Simulation summary

We ran TASK on Zn₄SSePoTe (I4̄) and found that its effective mass of electrons is 0.16 m₀.

We ran DFT (r2SCAN) on a scandium dopant on a germanium site in tetragonal MoGe₂ (1 in 18) and found that its cell length a is 3.321 Å, its unit-cell edge length c is 8.312 Å, its average nearest-neighbor distance at the 10-coordinate dopant site is 2.794 Å and its relative change in volume per atom is 1.566 %.

We ran SevenNet-0 (machine-learned potential) on La4Zn8InGa3 (Fmm2) and found that its max. Γ phonon freq. (computed cell) is 200.0 cm⁻¹ and its ΔE_mix vs. Pmma LaZn₂In and Pmma LaZn₂Ga is 4.195 meV atom⁻¹.

We ran LDA (VWN) on NbIr₂(001) surface (I4₁/amd) (6.0 Å film) (remark: doubtful: it includes the strain energy of another functional's geometry) and found that its surface formation energy is 3.4 J/m^2.

When a zinc dopant on a zirconium site in ZrS₃ (P2₁/m) (1 in 8) is calculated with DFT (LDA) (remark: doubtful: it includes the strain energy of another functional's geometry), the substitution energy is 5.8 eV.

When a lithium dopant on a mercury site in AgHg₂InTe₄ (I4̄2m) (1 in 8) is calculated with DFT-PBEsol, the calculated HOMO-LUMO gap is 0.000 eV.

When a 2D slab of TiMnS₄ (P2/m) (2 layers) is calculated with DFT (r2SCAN), the largest on-site spin moment is 3.044 Bohr magnetons.

We ran hybrid DFT (HSE06) on a neutral gallium-site vacancy in Sr₃TaGa₂O₉ (P3̄m1) (30-atom cell) and found that its DOS within ~0.4 eV of E_F is 0.484 states/eV per atom.

When a neutral Pd vacancy (site 2 of 4) in YNb2Pd9 (P4/mmm) (24-atom cell) is calculated with DFT (r2SCAN), the DOS within ~0.4 eV of E_F is 0.668 states/eV per atom.

When BiIn₃S₆(010) surface (P2₁/m) (5.8 Å film) is calculated with DFT (LDA), the ionization potential is 5.6 eV.

When a neutral silicon-site vacancy in PdNi₃GeSi₃ (R3) (32-atom cell, from the pure elements) is calculated with MACE-MPA-0 (machine-learned potential), the defect formation enthalpy ΔH_f is -0.2 eV.

We ran DFT (r2SCAN) on Sc₄Ga₂Ge₃O₁₅ (Cc) (remark: doubtful) and found that its directionally averaged hole effective mass (harmonic mean) is 3.508 m₀.